- InTi3N3 (Pmmn): DFT (r2SCAN) net magnetization 0.00 μ_B/atom
- RhSiSb (C2/m): r²SCAN+rVV10 formation energy per atom -0.52 eV per atom
- HfTi2N4 (P4122): DFT (r2SCAN) volume per atom 11.7 A^3/atom
- Nb₂SeS₂ (C2/c): r²SCAN+rVV10 calculated energy gap 0.29 eV
- ScYF₆ (Fm-3m): AFQMC on cohesion (with the RPA's size correction) auxiliary-field QMC cohesive energy E_coh 6.02 eV per atom, proportion of the cohesion energy arising from correlation effects 21 %
- RuAu₂Se₃ (P-1): r²SCAN+rVV10 formation energy per atom -0.14 eV per atom
- Cu₅Zr₃ (P1): DFT (r2SCAN) volume per atom 15.8 A^3/atom
- Ru₃Mn₄Mo (P-6m2), (20-21) face: DFT (r2SCAN) E_surf 2.12 J/m²
- ZrAu₂NiO₄ (Pm): r²SCAN+U (remark: the magnetic order is undecided) net magnetization 0.16 μ_B/atom
- NbBiO₄ (P3): DD-r²SCANH with spin-orbit coupling calculated energy gap 4.76 eV [expt.: NbBiO4 (phase not stated): band gap = 2.6 eV]
- VAl₃O₇ (R3m), (01-12) face: DFT (r2SCAN) E_surf 1.37 J/m²
- PdMn₄ (I4/m), (101) face: DFT (r2SCAN) work function φ 3.76 eV
- AuSbO₂ (Cc): r²SCAN+rVV10 formation energy per atom -1.08 eV per atom
- ScPd2Pb (Fm-3m): DFT (r2SCAN) theoretical density 10.56 g/cm^3, ΔE vs. competing phases 9 meV/atom, atomisation energy per atom 4.46 eV per atom, total density of states (TDOS) at E_F 0.44 per eV per atom
- Ir₃B (R-3c), (11-23) face: DFT (r2SCAN) E_surf 1.91 J/m²
- FeSi3 (Imma): DFT (r2SCAN) (remark: the magnetic order is undecided) net magnetization 0.04 μ_B/atom
- TaRhCu (Cmcm), (100) surface: DFT (r2SCAN) work function φ 4.84 eV
- TaAgBa₂O₅ (R3): DFT (r2SCAN) volume per atom 17.4 A^3/atom
- La3B2 (Cmmm): DFT (r2SCAN) net magnetization 0.00 μ_B/atom
- Be₂SiO₄ (I-4): DFT (r2SCAN) bulk modulus B_0 159 GPa [expt.: Be2SiO4 (phenakite, R-3): bulk modulus = 208.6 GPa (298 K)]
- Pa₂BiS₆ (P-1): HSE06 with spin-orbit coupling calculated energy gap 0.79 eV
- ZnCoZr₃ (P4mm), NSP calculation: DFT (r2SCAN) formation energy per atom -0.18 eV per atom
- CoBe3O (P-4m2), no spin: DFT (r2SCAN) theoretical density 4.23 g/cm^3, atomisation energy per atom 4.79 eV per atom, total density of states (TDOS) at E_F 0.221 per eV per atom
- Zn₃RhSb₃ (Cmcm): r²SCAN+rVV10 volume per atom 20.8 A^3/atom
- HfK₅O₃N (Pbca): DFT (r2SCAN) theoretical density 3.40 g/cm^3, ΔE vs. competing phases 114 meV/atom, atomisation energy per atom 3.95 eV per atom
- MoSi (Pm-3m): DFT (r2SCAN) formation energy per atom -0.04 eV per atom
- Al₃Au₂Si₅ (I-42m): DFT (r2SCAN) net magnetization 0.00 μ_B/atom
- monoclinic V₂O₃, u: 7.5, double counting: following, kelvin: 600: r²SCAN+DMFT at 600 K with U = 7.5 eV, paramagnetic maximum persistent local magnetic moment along one axis in the paramagnetic state (DMFT) 1.92 μB, maximum DMFT instantaneous local moment √⟨m_z²⟩ 2.13 μB
- Sc2Ti2N3 (C2/m): PBEsol+DMFT at 600 K with a fixed double counting, paramagnetic DMFT spectral gap in the paramagnetic state 0.0 eV, DMFT quasiparticle mass enhancement m*/m_b 1.13, Sommerfeld coefficient γ per formula unit from DMFT 7.8 mJ/(mol K²), maximum DMFT instantaneous local moment √⟨m_z²⟩ 1.49 μB, maximum persistent local magnetic moment along one axis in the paramagnetic state (DMFT) 0.09 μB
- La₃O₄F (R-3m): DFT (r2SCAN) formation energy per atom -3.86 eV per atom
- In₂PdSiSe₆ (P-1): r²SCAN+rVV10 calculated minimum direct band gap 0.86 eV
- Cs₃Sb₂Br₉ (P-3m1), (0001) face: r²SCAN+rVV10 E_surf 0.14 J/m²